{"formula": "Hf3Ta4C7", "sg": "P1", "xc": "r2SCAN", "electronic density of states near the Fermi level (within about 0.4 eV) [states/eV per atom]": 0.245}
{"formula": "CuNi2In", "sg": "Cmcm", "xc": "AM05", "electronic density of states near the Fermi level (within about 0.4 eV) [states/eV per atom]": 0.582}
{"formula": "Cu₂Pt₇Ba₃", "sg": "#166", "xc": "HSE12s", "electronic density of states near the Fermi level (within about 0.4 eV) [states/eV per atom]": 0.259}
{"formula": "PdMg₁₁Ca", "sg": "#2", "xc": "optB88-vdW", "electronic density of states near the Fermi level (within about 0.4 eV) [states/eV per atom]": 0.489}
{"formula": "PtLaAs", "sg": "#194", "case": "substitutional Al on the As site (Al_As), 1 of 12 replaced", "xc": "r²SCAN+SOC", "electronic density of states near the Fermi level (within about 0.4 eV) [states/eV per atom]": 0.309}
{"formula": "ZnPd₂Mg₆", "sg": "#164", "case": "substitutional Sn on the Mg site (Sn_Mg) (next to 3 Mg, 3 Pd and 1 Zn), 1 of 24 replaced", "xc": "r²SCAN+SOC", "electronic density of states near the Fermi level (within about 0.4 eV) [states/eV per atom]": 0.284}
{"formula": "TaCo2Cu", "sg": "Fm-3m", "case": "Sc substituting for Ta, 1 in 8", "xc": "r²SCAN-L", "remark": "doubtful: the average over energy may be far from the value at the Fermi level itself, and can even change the other way", "electronic density of states near the Fermi level (within about 0.4 eV) [states/eV per atom]": 0.659}
{"formula": "ordered Ti₂Sn₀.₅Si₀.₅N", "sg": "#187", "xc": "PBEsol", "electronic density of states near the Fermi level (within about 0.4 eV) [states/eV per atom]": 0.562}